DFT results

[DD-r²SCANH+SOC] HgZn2S3 (space group R3, rhombohedral): calculated widest gap near the Fermi level = 2.359 eV, calculated gap between filled and empty levels = 2.359 eV
[r²SCAN+D3(BJ)] AgNCO (space group P21/m, monoclinic), Pt substituting for Ag (Pt_Ag), 1 in 8: lattice constant a = 3.259 Å, lattice constant b = 6.033 Å, lattice constant c = 5.831 Å, mean distance from the doped site to its 2 nearest neighbours = 1.967 Å, change in volume per atom = 0.936 %
[HSE06] Nb3Ru4Ga (space group R-3m), neutral Nb-on-Ga antisite, 32-atom cell, from the pure elements (remark: doubtful: it includes the strain energy of another functional's geometry): formation energy = 1.69 eV
[LDA] Sc5Ga2Te (space group Fmmm, orthorhombic): density of states within about 0.4 eV of the Fermi level = 1.251 states/eV per atom
[PBEsol] (111) Fe3Ge surface (space group Pm-3m, cubic), 8.3 Å film: work function = 4.79 eV
[PBEsol] CaAuCuGe2 (space group I-4m2), (100) surface, 6.3 Å film: work function = 4.13 eV
[PBEsol+SOC] SrAgO2 (space group C2/m, monoclinic), Pt substituting for Ag (Pt_Ag) (10-fold site), 1 in 6: net spin moment of the cell = 0.917 μB, largest spin moment on one atom = 0.450 μB, largest orbital moment on one atom, in size = 0.376 μB
[HISS+SOC] strontium tellurate (SrTeO4) (space group P2/c, monoclinic), (010) surface plane, 12.1 Å film: ionization potential = 7.32 eV